[PET-OMAD-S (machine-learned potential)] ZrRh8Sb2 [Immm]: formation energy = -0.37 eV per atom
[PET-MAD-S 1.6 (machine-learned potential)] SrMgPt2Zn [I-4m2]: lowest optical phonon at the zone centre (negative if imaginary) = 86.49 cm⁻¹
[PET-OMat-S (machine-learned potential)] Co2AlSi (110) [P4/mmm], d_slab = 3.8 Å: surface energy = 1.86 J/m²
[PBEsol+DMFT] niobium(II) oxide [Pm-3m], Sc incorporated on the Nb sublattice (Sc_Nb), 1 of 12 replaced: largest lasting moment of a d shell in the paramagnet = 0.112 μB, largest instantaneous moment of a d shell = 1.578 μB
[DFT (PBEsol)] LaScGa2 [Fm-3m], (110) surface, 12.5 Å film: theoretical band gap = 0.00 eV
[TM] phi-Mn3Al10, Fe incorporated on the Mn sublattice (Fe_Mn), 1 of 6 replaced: density of states within about 0.4 eV of the Fermi level = 0.448 states/eV per atom, spin polarisation near the Fermi level = -1.24 %, net spin moment of the cell = 8.261 μB, largest spin moment on one atom = 1.640 μB
[WC] γ-Ba4Ta2O9 [P63/m], Sr incorporated on the Ta sublattice (Sr_Ta), 1 of 4 replaced: net spin moment of the cell = 3 μB, largest spin moment on one atom = 0.886 μB
[PET-OMat-S (machine-learned potential)] Na2ZnPH (100) [P21/m], d_slab = 17.9 Å: surface energy = 0.22 J/m²
[MGGAC] CrRh3 [Pm-3m]: density of states within about 0.4 eV of the Fermi level = 0.967 states/eV per atom, spin polarisation near the Fermi level = 22.54 %, largest spin moment on one atom = 2.909 μB
[HSE06 hybrid DFT] Zn6S5Se (10-10) [P31m], d_slab = 11.4 Å: mean distance to the nearest neighbour = 2.310 Å, distance between the film's outermost nuclei = 9.924 Å, shortest distance between two atoms = 2.246 Å
[N12] BaTiAs2O8 [C2/m], Ge incorporated on the As sublattice (Ge_As), 1 of 8 replaced (remark: doubtful: it includes the strain energy of another functional's geometry): substitution energy = 1.06 eV
[HSE06 hybrid DFT] MgLa3Al2 (110) [P4/mmm], d_slab = 7.9 Å: density of states within about 0.2 eV of the Fermi level = 0.870 states/eV per atom
[r2SCAN meta-GGA] Nb2Si (100) [I4/mcm], d_slab = 9.2 Å: density of states within about 0.2 eV of the Fermi level = 0.779 states/eV per atom
[vdW-DF3-opt1] Al3GaP3Sb [Amm2]: hole mass (harmonic mean over directions) = 0.193 m_e
[HSE06 hybrid DFT] ZrCuGa (110) [F-43m], d_slab = 12.5 Å: work function = 3.84 eV
[BLYP+SOC] Tl2RuCl2Br4 [C2/m]: net magnetic moment = 0.22 μB per atom
[DFT (PBEsol)] Rh2ZnIn5 [P42/m]: formation energy = -0.32 eV per atom
[r2SCAN+D3(BJ)] Sn3ZnO4 [Amm2], ultrathin sheet, 3 ML (remark: doubtful): electron affinity = 2.67 eV
[r2SCAN meta-GGA] strontium disilicide [R-3m], neutral Sr monovacancy (V_Sr), supercell of 24 atoms, under silicon-rich conditions: formation energy = 1.54 eV
[r2SCAN+SOC] dihafnium sulfide [P-3m1], W incorporated on the Hf sublattice (W_Hf), 1 of 18 replaced: density of states within about 0.4 eV of the Fermi level = 0.388 states/eV per atom
[HSE06 hybrid DFT] NaBaHgBi (110) [F-43m], d_slab = 14.1 Å: theoretical smallest direct gap = 0.843 eV
[M06-SX] Cs2SnBr3ClI2 [Fmm2]: mean electron effective mass = 0.38 electron masses
[DFT-LDA] fluorite-type PtSn2 (110), d_slab = 11.4 Å (remark: doubtful: it includes the strain energy of another functional's geometry): surface energy = 0.85 J/m²
[r2SCAN meta-GGA] MgCu2Zn4 [I4/mmm], Ga substituting for Mg, 1 in 4: substitution energy = 0.84 eV
[DFT (PBEsol)] Tl2PbI4 [C2/m] (remark: without LO-TO splitting): highest zone-center phonon frequency = 96 cm⁻¹
[r2SCAN meta-GGA] CsLaTe2 (11-20) [R-3m], d_slab = 9.4 Å: surface energy = 0.42 J/m²
[r2SCAN meta-GGA] Pd2Pt5Au3Ag [Cm]: mean distance from Au to its 12 nearest neighbours = 2.835 Å, mean distance from Pt to its 12 nearest neighbours = 2.828 Å
[r2SCAN+D4+SOC] In2Sb2Se3Te3 [C2/m], ultrathin sheet, thickness 1 layer (remark: doubtful): work function = 5.42 eV
[r2SCAN+rVV10] LaCuS2 (11-20) [P3m1], d_slab = 8.1 Å: electron affinity = 2.27 eV
[SevenNet-l3i5+D3(BJ) (machine-learned potential)] Si3GeS4Se4 [P1]: formation energy = -0.51 eV per atom
[PET-OMAD-S (machine-learned potential)] TiSn3S7Te [P3m1], Cl incorporated on the S sublattice (Cl_S) (site 2 of 7), 1 of 21 replaced (remark: doubtful: it includes the strain energy of another functional's geometry): substitution energy = -0.33 eV
[HSE06 hybrid DFT] CaMnNiP2 [I-4m2], (100) surface, 7.5 Å film: theoretical band gap = 0.00 eV